DFT results

| crystal | space group | method | me* [mₑ] |
|---|---|---|---|
| BaZnO2 | P3121 | WC | 0.35 |